DFT results

With r2SCAN+rVV10, we obtain for a Ga atom (bonded to 3 F, and to Cu of the surface) of intact adsorbed GaF3 on bare Cu(111) (coverage 1.14 per nm²) a shortest bond length Ga-F of 1.74 Å, a longest bond length Ga-F of 1.87 Å, a bond length Ga-Cu (to the surface) of 2.35 Å and a height above the adsorbate-free surface's top heavy atom of 2.1 Å.